amorphous indium-zinc oxide (1:2 In:Zn), O atom (neighbours Zn at 1.96 Å (which has 4 O), Zn at 2.01 Å (4 O), Zn at 2.02 Å (4 O), In at 2.13 Å (5 O)), defect-free, quenched sample 6, 1 eV broadening, energy scale calibrated to ZnO's measured peak
functional: r2SCAN with half a core hole
remark: such values missed their lab check; a learned potential made the glass
onset of the O K-edge absorption (where the cross-section reaches 0.25 Mb): 532.17 eV
centroid of the O K-edge absorption (over 528 to 548 eV): 538.62 eV
peak energy of the O K-edge absorption (1st of 2 peaks): 535.2 eV
peak energy of the O K-edge absorption (2nd of 2 peaks): 539.0 eV

amorphous In-Ga-Zn oxide (In:Ga:Zn = 3:2:1), mean spectrum of 8 random O atoms, defect-free, quenched sample 4, 1 eV broadening, energy scale calibrated to ZnO's measured peak
functional: r2SCAN with half a core hole
remark: such values missed their lab check; a learned potential made the glass
onset of the O K-edge absorption (where the cross-section reaches 0.25 Mb): 531.90 eV
centroid of the O K-edge absorption (over 528 to 548 eV): 538.79 eV
peak energy of the O K-edge absorption (1st of 2 peaks): 534.5 eV
peak energy of the O K-edge absorption (2nd of 2 peaks): 536.4 eV

reduced-density amorphous InGaZnO4 (ρ = 5.53 g cm⁻³), O atom (neighbours Ga at 1.88 Å (which has 4 O), Ga at 1.91 Å (4 O), Zn at 2.06 Å (4 O), Zn at 2.40 Å (4 O); 2.29 Å from the defect) at an O vacancy (charge 0; the missing O was bonded to 1 In, 1 Ga and 1 Zn; nearest metals Zn at 2.2 Å, In at 2.2 Å, Ga at 2.6 Å, Zn at 3.2 Å and Zn at 3.3 Å), 1 eV broadening, energy scale calibrated to ZnO's measured peak
functional: r2SCAN with half a core hole
remark: such values missed their lab check; a learned potential made the glass; it may ionize in a larger cell
onset of the O K-edge absorption (where the cross-section reaches 0.25 Mb): 532.74 eV
centroid of the O K-edge absorption (over 528 to 548 eV): 538.55 eV
peak energy of the O K-edge absorption (1st of 2 peaks): 535.7 eV
peak energy of the O K-edge absorption (2nd of 2 peaks): 545.9 eV

amorphous gallium-zinc oxide (1:5 Ga:Zn), O atom (neighbours Zn at 1.93 Å (which has 3 O), Zn at 1.94 Å (4 O), Zn at 1.95 Å (4 O), Zn at 2.15 Å (4 O)), defect-free, quenched sample 5, 1 eV broadening, energy scale calibrated to ZnO's measured peak
functional: LAK with a full core hole on r2SCAN geometries
remark: such values missed their lab check; a learned potential made the glass
onset of the O K-edge absorption (where the cross-section reaches 0.25 Mb): 531.66 eV
centroid of the O K-edge absorption (over 528 to 548 eV): 538.75 eV
peak energy of the O K-edge absorption (1st of 3 peaks): 534.0 eV
peak energy of the O K-edge absorption (2nd of 3 peaks): 537.3 eV
peak energy of the O K-edge absorption (3rd of 3 peaks): 542.9 eV

In-Ga-Zn oxide (amorphous, 5:1:3 metal atomic ratio), O atom (neighbours Zn at 1.97 Å (which has 4 O), In at 2.18 Å (5 O), In at 2.20 Å (6 O), In at 2.25 Å (6 O)), defect-free, quenched sample 5, 1 eV broadening, energy scale calibrated to ZnO's measured peak
functional: LAK with a full core hole on r2SCAN geometries
remark: such values missed their lab check; a learned potential made the glass
onset of the O K-edge absorption (where the cross-section reaches 0.25 Mb): 531.81 eV
centroid of the O K-edge absorption (over 528 to 548 eV): 538.17 eV
peak energy of the O K-edge absorption (1st of 3 peaks): 534.2 eV
peak energy of the O K-edge absorption (2nd of 3 peaks): 536.2 eV
peak energy of the O K-edge absorption (3rd of 3 peaks): 538.1 eV

amorphous indium-zinc oxide (1:3 In:Zn), O atom (neighbours Zn at 1.99 Å (which has 3 O), Zn at 2.06 Å (4 O), In at 2.12 Å (5 O), In at 2.19 Å (6 O); 2.0 Å from the defect) at an O vacancy (charge 0; the missing O was bonded to 3 In and 1 Zn; nearest metals In at 1.8 Å, In at 2.0 Å, Zn at 2.5 Å, In at 2.7 Å and In at 3.5 Å), 1 eV broadening, energy scale calibrated to ZnO's measured peak
functional: r2SCAN with half a core hole
remark: such values missed their lab check; a learned potential made the glass; it may ionize in a larger cell
onset of the O K-edge absorption (where the cross-section reaches 0.25 Mb): 531.49 eV
centroid of the O K-edge absorption (over 528 to 548 eV): 538.56 eV
peak energy of the O K-edge absorption (1st of 3 peaks): 534.0 eV
peak energy of the O K-edge absorption (2nd of 3 peaks): 539.1 eV
peak energy of the O K-edge absorption (3rd of 3 peaks): 543.4 eV

amorphous In-Ga-Zn oxide (In:Ga:Zn = 1:3:2), random O atom, defect-free
functional: r2SCAN with half a core hole
remark: such values missed their lab check; a learned potential made the glass
onset of the O K-edge absorption (where the cross-section reaches 0.25 Mb, with 1 eV broadening, calibrated to ZnO's measured peak, mean over the 4 sites where it's bonded to 1 Ga and 2 Zn): 532.23 eV
onset of the O K-edge absorption (where the cross-section reaches 0.25 Mb, with 1 eV broadening, calibrated to ZnO's measured peak, mean over the 3 sites where it's bonded to 1 Ga and 3 Zn): 532.42 eV
onset of the O K-edge absorption (where the cross-section reaches 0.25 Mb, with 1 eV broadening, calibrated to ZnO's measured peak, mean over the 4 sites where it's bonded to 2 In and 1 Ga): 531.52 eV
onset of the O K-edge absorption (where the cross-section reaches 0.25 Mb, with 1 eV broadening, calibrated to ZnO's measured peak, mean over the 7 sites where it's bonded to 1 In and 2 Ga): 532.33 eV
onset of the O K-edge absorption (where the cross-section reaches 0.25 Mb, with 1 eV broadening, calibrated to ZnO's measured peak, mean over the 5 sites where it's bonded to 1 In, 1 Ga and 1 Zn): 531.84 eV
onset of the O K-edge absorption (where the cross-section reaches 0.25 Mb, with 1 eV broadening, calibrated to ZnO's measured peak, mean over the 3 sites where it's bonded to 1 In and 3 Zn): 531.79 eV

amorphous indium-gallium oxide (1:5 In:Ga), O atom (neighbours Ga at 1.84 Å (which has 4 O), Ga at 1.90 Å (5 O), In at 2.15 Å (5 O)), defect-free, quenched sample 8, 1 eV broadening, energy scale calibrated to ZnO's measured peak
functional: r2SCAN with half a core hole
remark: such values missed their lab check; a learned potential made the glass
onset of the O K-edge absorption (where the cross-section reaches 0.25 Mb): 532.05 eV
centroid of the O K-edge absorption (over 528 to 548 eV): 539.50 eV
peak energy of the O K-edge absorption (1st of 4 peaks): 534.6 eV
peak energy of the O K-edge absorption (2nd of 4 peaks): 537.0 eV
peak energy of the O K-edge absorption (3rd of 4 peaks): 541.4 eV
peak energy of the O K-edge absorption (4th of 4 peaks): 544.1 eV

amorphous In-Ga-Zn oxide (In:Ga:Zn = 1:1:2), O atom (neighbours Ga at 1.89 Å (which has 4 O), Zn at 2.01 Å (4 O), Zn at 2.03 Å (5 O), In at 2.12 Å (6 O)), defect-free, quenched sample 6, 1 eV broadening, energy scale calibrated to ZnO's measured peak
functional: LAK with a full core hole on r2SCAN geometries
remark: such values missed their lab check; a learned potential made the glass
onset of the O K-edge absorption (where the cross-section reaches 0.25 Mb): 532.22 eV
centroid of the O K-edge absorption (over 528 to 548 eV): 538.82 eV
peak energy of the O K-edge absorption (1st of 2 peaks): 536.0 eV
peak energy of the O K-edge absorption (2nd of 2 peaks): 542.9 eV

amorphous indium-gallium oxide (2:1 In:Ga), O atom (neighbours Ga at 1.82 Å (which has 4 O), In at 2.06 Å (6 O), In at 2.06 Å (6 O)), defect-free, quenched sample 7, 1 eV broadening, energy scale calibrated to ZnO's measured peak
functional: r2SCAN with half a core hole
remark: such values missed their lab check; a learned potential made the glass
onset of the O K-edge absorption (where the cross-section reaches 0.25 Mb): 531.56 eV
centroid of the O K-edge absorption (over 528 to 548 eV): 539.46 eV
peak energy of the O K-edge absorption (1st of 4 peaks): 533.8 eV
peak energy of the O K-edge absorption (2nd of 4 peaks): 537.2 eV
peak energy of the O K-edge absorption (3rd of 4 peaks): 541.7 eV
peak energy of the O K-edge absorption (4th of 4 peaks): 546.8 eV

In-Ga-Zn oxide (amorphous, 3:1:1 metal atomic ratio), O atom (neighbours Ga at 1.89 Å (which has 5 O), Zn at 2.00 Å (4 O), In at 2.09 Å (6 O)), defect-free, quenched sample 6, 1 eV broadening, energy scale calibrated to ZnO's measured peak
functional: r2SCAN with half a core hole
remark: such values missed their lab check; a learned potential made the glass
onset of the O K-edge absorption (where the cross-section reaches 0.25 Mb): 531.55 eV
centroid of the O K-edge absorption (over 528 to 548 eV): 538.60 eV
peak energy of the O K-edge absorption (1st of 3 peaks): 533.9 eV
peak energy of the O K-edge absorption (2nd of 3 peaks): 538.5 eV
peak energy of the O K-edge absorption (3rd of 3 peaks): 543.4 eV

amorphous gallium-zinc oxide (2:1 Ga:Zn), O atom (neighbours Ga at 1.82 Å (which has 4 O), Zn at 1.93 Å (4 O), Zn at 1.94 Å (4 O)), defect-free, quenched sample 2, 1 eV broadening, energy scale calibrated to ZnO's measured peak
functional: LAK with a full core hole on r2SCAN geometries
remark: such values missed their lab check; a learned potential made the glass
onset of the O K-edge absorption (where the cross-section reaches 0.25 Mb): 532.31 eV
centroid of the O K-edge absorption (over 528 to 548 eV): 538.30 eV
peak energy of the O K-edge absorption (1st of 2 peaks): 535.0 eV
peak energy of the O K-edge absorption (2nd of 2 peaks): 542.5 eV

amorphous gallium-zinc oxide (1:1 Ga:Zn), O atom (neighbours Ga at 1.87 Å (which has 4 O), Ga at 1.90 Å (3 O), Zn at 2.05 Å (4 O); 2.06 Å from the defect) at an O vacancy (charge 0; the missing O was bonded to 2 Ga and 1 Zn; nearest metals Ga at 1.4 Å, Zn at 1.9 Å, Ga at 2.0 Å, Ga at 3.3 Å and Ga at 3.4 Å), 1 eV broadening, energy scale calibrated to ZnO's measured peak
functional: LAK with a full core hole on r2SCAN geometries
remark: such values missed their lab check; a learned potential made the glass
onset of the O K-edge absorption (where the cross-section reaches 0.25 Mb): 531.57 eV
centroid of the O K-edge absorption (over 528 to 548 eV): 538.49 eV
peak energy of the O K-edge absorption (1st of 2 peaks): 534.7 eV
peak energy of the O K-edge absorption (2nd of 2 peaks): 547.1 eV

In-Ga-Zn oxide (amorphous, 2:1:3 metal atomic ratio), O atom (neighbours Zn at 1.93 Å (which has 4 O), Zn at 2.01 Å (3 O), Ga at 2.02 Å (4 O), Zn at 2.02 Å (4 O); 2.64 Å from the defect) at an O vacancy (charge 0; the missing O was bonded to 2 In, 1 Ga and 1 Zn; nearest metals In at 1.7 Å, Zn at 1.9 Å, Ga at 2.1 Å, In at 2.7 Å and Zn at 3.7 Å), 1 eV broadening, energy scale calibrated to ZnO's measured peak
functional: r2SCAN with a full core hole
remark: such values missed their lab check; a learned potential made the glass
onset of the O K-edge absorption (where the cross-section reaches 0.25 Mb): 531.52 eV
centroid of the O K-edge absorption (over 528 to 548 eV): 538.82 eV
peak energy of the O K-edge absorption (1st of 2 peaks): 535.3 eV
peak energy of the O K-edge absorption (2nd of 2 peaks): 540.8 eV

amorphous Ga-Zn oxide (Ga:Zn = 1:2), O atom (neighbours Zn at 1.90 Å (which has 4 O), Zn at 1.90 Å (4 O), Zn at 1.91 Å (4 O)), defect-free, quenched sample 3, 1 eV broadening, energy scale calibrated to ZnO's measured peak
functional: r2SCAN with a full core hole
remark: such values missed their lab check; a learned potential made the glass
onset of the O K-edge absorption (where the cross-section reaches 0.25 Mb): 531.47 eV
centroid of the O K-edge absorption (over 528 to 548 eV): 538.54 eV
peak energy of the O K-edge absorption (1st of 3 peaks): 534.4 eV
peak energy of the O K-edge absorption (2nd of 3 peaks): 536.6 eV
peak energy of the O K-edge absorption (3rd of 3 peaks): 542.2 eV

In-Ga-Zn oxide (amorphous, 4:2:3 metal atomic ratio), O atom (neighbours Ga at 1.85 Å (which has 4 O), Ga at 1.86 Å (4 O), In at 2.19 Å (6 O)), defect-free, quenched sample 5, 1 eV broadening, energy scale calibrated to ZnO's measured peak
functional: r2SCAN with a full core hole
remark: such values missed their lab check; a learned potential made the glass
onset of the O K-edge absorption (where the cross-section reaches 0.25 Mb): 532.60 eV
centroid of the O K-edge absorption (over 528 to 548 eV): 538.61 eV
peak energy of the O K-edge absorption (1st of 3 peaks): 534.3 eV
peak energy of the O K-edge absorption (2nd of 3 peaks): 536.0 eV
peak energy of the O K-edge absorption (3rd of 3 peaks): 538.9 eV

In-Ga-Zn oxide (amorphous, 2:3:1 metal atomic ratio), O atom (neighbours Ga at 1.97 Å (which has 5 O), Ga at 2.02 Å (5 O), In at 2.29 Å (6 O), In at 2.31 Å (6 O)), defect-free, quenched sample 2, rearranged to a lower form, 1 eV broadening, energy scale calibrated to ZnO's measured peak
functional: LAK with a full core hole on r2SCAN geometries
remark: such values missed their lab check; a learned potential made the glass
onset of the O K-edge absorption (where the cross-section reaches 0.25 Mb): 532.27 eV
centroid of the O K-edge absorption (over 528 to 548 eV): 538.33 eV
peak energy of the O K-edge absorption (1st of 3 peaks): 533.8 eV
peak energy of the O K-edge absorption (2nd of 3 peaks): 538.3 eV
peak energy of the O K-edge absorption (3rd of 3 peaks): 542.6 eV